At the r²SCAN level, orthorhombic La2Pt8Sn (#38) shows an unscreened Drude plasma energy of 3.56 eV, a minimum Drude plasma frequency over polarization directions of 2.83 eV, an energy of the lowest-lying plasmon of 11.96 eV, a plasmonic FOM (−Re ε/Im ε) at 633 nm of 0.21, an α_s (opaque sample) of 39 % and a T_vis of a 10 nm film of 24 %.
At the r²SCAN level, rhombohedral CaTaAs2 (#166) shows an unscreened Drude plasma energy of 3.49 eV, a minimum Drude plasma frequency over polarization directions of 1.63 eV, an energy of the lowest-lying plasmon of 17.63 eV, an α_s (opaque sample) of 55 %, a T_vis of a 10 nm film of 51 % and a spectral width of the indefinite-permittivity range of 0.00 eV.
According to r²SCAN, Sc3Rh2Zn (P4/mmm) has an unscreened Drude plasma energy of 4.52 eV, an energy of the lowest-lying plasmon of 12.33 eV, a plasmonic FOM (−Re ε/Im ε) at 633 nm of 0.33, an α_s (opaque sample) of 43 %, a T_vis of a 10 nm film of 41 % and a spectral width of the indefinite-permittivity range of 0.00 eV.
At the r²SCAN level, rhombohedral ScHf2Ru4Al (#166) shows an unscreened Drude plasma energy of 4.44 eV, a minimum Drude plasma frequency over polarization directions of 4.36 eV, an energy of the lowest-lying plasmon of 15.93 eV, an α_s (opaque sample) of 47 %, a T_vis of a 10 nm film of 28 % and a spectral width of the indefinite-permittivity range of 0.00 eV.